DFT results

underdense amorphous InGaZnO₄ of density 5.53 g/cm³, 96 O atoms, defect-free, quenched sample 2
functional: r2SCAN with semicore states
remark: such values missed their lab check; a learned potential made the glass
mean absolute C_Q(¹⁷O) (all sites): 3.72 MHz
magnitude of the ¹⁷O quadrupole coupling constant C_Q averaged over the 49 atoms with 3 metal nearest neighbors: 4.63 MHz
magnitude of the ¹⁷O quadrupole coupling constant C_Q averaged over the 47 atoms with 4 metal nearest neighbors: 2.77 MHz